Compound	Space group	System	Theory	Remark	Result
Ti5Si3	P63/mcm	N migration by the interstitial mechanism, in the fastest direction, along [001], under 1 bar each of NH3 and H2, as if the solution stayed dilute and no compound formed	r²SCAN + harmonic transition-state theory	not checked against measurements; beyond the dilute limit, so only a formal value	log₁₀[Φ/(atoms m⁻¹ s⁻¹)] at 100 °C 24.0; log₁₀[Φ/(atoms m⁻¹ s⁻¹)] at 400 °C 23.6; log₁₀[Φ/(atoms m⁻¹ s⁻¹)] at 800 °C 23.6
cubic AlRh	Pm3̄m, No. 221	P hopping between interstitial positions, under 1 bar of P2, as if the solution stayed dilute and no compound formed	PBEsol + harmonic transition-state theory on rescaled r²SCAN geometries and vibrations	not checked against measurements; the small cell strains the interstitial, raising its energy; the small cell strains the saddle, raising its energy	log₁₀[Φ/(atoms m⁻¹ s⁻¹)] at 100 °C -49.0; log₁₀[Φ/(atoms m⁻¹ s⁻¹)] at 400 °C -19.3; log₁₀[Φ/(atoms m⁻¹ s⁻¹)] at 800 °C -5.4
tetragonal IrO₂	P4₂/mnm, No. 136	B hopping between interstitial positions, in the fastest direction, along [001], under 1 bar each of B2H6 and H2, as if the solution stayed dilute and no compound formed	RPBE + harmonic transition-state theory on rescaled r²SCAN geometries and vibrations	not checked against measurements; beyond the dilute limit, so only a formal value	log₁₀[Φ/(atoms m⁻¹ s⁻¹)] at 100 °C 11.0; log₁₀[Φ/(atoms m⁻¹ s⁻¹)] at 400 °C 18.4; log₁₀[Φ/(atoms m⁻¹ s⁻¹)] at 800 °C 21.9
trigonal NV₂	P3̄1m, No. 162	F hopping between interstitial positions, in the fastest direction, within the (001) plane, under 1 bar of F2, as if the solution stayed dilute and no compound formed	r²SCAN + harmonic transition-state theory	not checked against measurements; reaching this path from the most stable site may cost more; beyond the dilute limit, so only a formal value	log₁₀[Φ/(atoms m⁻¹ s⁻¹)] at 100 °C 16.7; log₁₀[Φ/(atoms m⁻¹ s⁻¹)] at 400 °C 17.0; log₁₀[Φ/(atoms m⁻¹ s⁻¹)] at 800 °C 17.2
Ti2N	P42/mnm	Br migration by the interstitial mechanism, in the fastest direction, along [001], under 1 bar of Br2, as if the solution stayed dilute and no compound formed	PBEsol + harmonic transition-state theory on rescaled r²SCAN geometries and vibrations	not checked against measurements; the small cell strains the saddle, raising its energy; one saddle of the network is mostly a move of host atoms, with an assumed prefactor; rough, as the barrier is comparable to kT	log₁₀[Φ/(atoms m⁻¹ s⁻¹)] at 100 °C -32.7; log₁₀[Φ/(atoms m⁻¹ s⁻¹)] at 400 °C -10.7; log₁₀[Φ/(atoms m⁻¹ s⁻¹)] at 800 °C -0.4
trigonal CTa₂	P3̄m1, No. 164	Cl hopping between interstitial positions, at rest Cl takes a site of C and pushes that atom out, in the fastest direction, within the (001) plane, under 1 bar each of HCl and H2, as if the solution stayed dilute and no compound formed	PBEsol + harmonic transition-state theory on rescaled r²SCAN geometries and vibrations	not checked against measurements; the lowest interstitial has a host atom off its site, which may take a high barrier to reach; in the undisturbed crystal it would dissolve less, bind to vacancies more strongly and perhaps move faster; one saddle of the network is mostly a move of host atoms, with an assumed prefactor; one hop wasn't confirmed by a DFT saddle, so a barrier may be higher; reaching this path from the most stable site may cost more	log₁₀[Φ/(atoms m⁻¹ s⁻¹)] at 100 °C -81.6; log₁₀[Φ/(atoms m⁻¹ s⁻¹)] at 400 °C -37.8; log₁₀[Φ/(atoms m⁻¹ s⁻¹)] at 800 °C -17.5
cubic V	Im3̄m, No. 229	F hopping between interstitial positions, under 1 bar of F2, as if the solution stayed dilute and no compound formed	r²SCAN + harmonic transition-state theory	not checked against measurements; run without spin, though r2SCAN would give the crystal moments; beyond the dilute limit, so only a formal value	log₁₀[Φ/(atoms m⁻¹ s⁻¹)] at 100 °C 42.2; log₁₀[Φ/(atoms m⁻¹ s⁻¹)] at 400 °C 31.3; log₁₀[Φ/(atoms m⁻¹ s⁻¹)] at 800 °C 26.4
Al3Sc	Pm-3m	P migration by the interstitial mechanism, under 1 bar of P2, as if the solution stayed dilute and no compound formed	PBEsol + harmonic transition-state theory on rescaled r²SCAN geometries and vibrations	not checked against measurements	log₁₀[Φ/(atoms m⁻¹ s⁻¹)] at 400 °C -0.2
TiTaN2	I41/amd	H migration by the interstitial mechanism, no tunneling, in the fastest direction, within the (001) plane, under 1 bar of H2, as if the solution stayed dilute and no compound formed	PBEsol + harmonic transition-state theory on rescaled r²SCAN geometries and vibrations	not checked against measurements; the real crystal is probably full of vacancies, unlike this ideal one	log₁₀[Φ/(atoms m⁻¹ s⁻¹)] at 100 °C -21.7; log₁₀[Φ/(atoms m⁻¹ s⁻¹)] at 400 °C -3.7; log₁₀[Φ/(atoms m⁻¹ s⁻¹)] at 800 °C 4.7
hexagonal AlCTa₂	P6₃/mmc, No. 194	N hopping between interstitial positions, in the fastest direction, within the (001) plane, under 1 bar each of NH3 and H2, as if the solution stayed dilute and no compound formed	PBEsol + harmonic transition-state theory on rescaled r²SCAN geometries and vibrations	not checked against measurements; one saddle of the network is mostly a move of host atoms, with an assumed prefactor; beyond the dilute limit, so only a formal value	log₁₀[Φ/(atoms m⁻¹ s⁻¹)] at 100 °C -3.0; log₁₀[Φ/(atoms m⁻¹ s⁻¹)] at 400 °C 8.9; log₁₀[Φ/(atoms m⁻¹ s⁻¹)] at 800 °C 14.5
hexagonal Co	P6₃/mmc, No. 194	S hopping between interstitial positions, ferromagnetic, in the fastest direction, within the (001) plane, under 1 bar each of H2S and H2, as if the solution stayed dilute and no compound formed	RPBE + harmonic transition-state theory	not checked against measurements	log₁₀[Φ/(atoms m⁻¹ s⁻¹)] at 100 °C -23.5; log₁₀[Φ/(atoms m⁻¹ s⁻¹)] at 400 °C -3.9; log₁₀[Φ/(atoms m⁻¹ s⁻¹)] at 800 °C 5.4
cubic Al₂Pt	Fm3̄m, No. 225	Br hopping between interstitial positions, at rest Br takes a site of Pt and pushes that atom out, under 1 bar of Br2, as if the solution stayed dilute and no compound formed	r²SCAN+rVV10 + harmonic transition-state theory on rescaled r²SCAN geometries and vibrations	not checked against measurements; the lowest interstitial has a host atom off its site, which may take a high barrier to reach; in the undisturbed crystal it would dissolve less, bind to vacancies much more strongly and perhaps move faster; one saddle of the network is mostly a move of host atoms, with an assumed prefactor; reaching this path from the most stable site may cost more	log₁₀[Φ/(atoms m⁻¹ s⁻¹)] at 100 °C -31.3; log₁₀[Φ/(atoms m⁻¹ s⁻¹)] at 400 °C -9.1; log₁₀[Φ/(atoms m⁻¹ s⁻¹)] at 800 °C 1.2
cubic NZr	Fm3̄m, No. 225	S hopping between interstitial positions, at rest S takes a site of N and pushes that atom out, under 1 bar of S2, as if the solution stayed dilute and no compound formed	RPBE + harmonic transition-state theory on rescaled r²SCAN geometries and vibrations	not checked against measurements; the lowest interstitial has a host atom off its site, which may take a high barrier to reach; in the undisturbed crystal it would dissolve less, bind to vacancies much more strongly and perhaps move faster; the small cell strains the interstitial, raising its energy; the small cell strains the saddle, raising its energy; a lower path may have been missed	log₁₀[Φ/(atoms m⁻¹ s⁻¹)] at 100 °C -87.0; log₁₀[Φ/(atoms m⁻¹ s⁻¹)] at 400 °C -40.5; log₁₀[Φ/(atoms m⁻¹ s⁻¹)] at 800 °C -18.9
orthorhombic RhSi	Pnma, No. 62	I hopping between interstitial positions, at rest I takes a site of Si and pushes that atom out, in the fastest direction, along [010], under 1 bar each of HI and H2, as if the solution stayed dilute and no compound formed	PBEsol + harmonic transition-state theory on rescaled r²SCAN geometries and vibrations	not checked against measurements; the lowest interstitial has a host atom off its site, which may take a high barrier to reach; the small cell strains the interstitial, raising its energy; the small cell strains the saddle, raising its energy; one saddle of the network is mostly a move of host atoms, with an assumed prefactor; a lower path may have been missed	log₁₀[Φ/(atoms m⁻¹ s⁻¹)] at 100 °C -99.7; log₁₀[Φ/(atoms m⁻¹ s⁻¹)] at 400 °C -47.8; log₁₀[Φ/(atoms m⁻¹ s⁻¹)] at 800 °C -23.6